r²SCAN gives the (100) Mg2Zn11 surface (No. 200) a γ_surf of 0.9 J m-2.

In experiments on Cr (phase not stated), the work function is 4.5 eV (clean surface in vacuum). r²SCAN gives the (111) surface of Cr (Pm-3n) (no spin) an electron work function of 4.3 eV.

r²SCAN predicts that CaHgO2 (R-3m) has a computed smallest valence-to-conduction band separation at the same k-point of 3.33 eV.

LDA predicts that the (105) surface of Sc5As4Te (Immm) has an electron work function of 4.1 eV.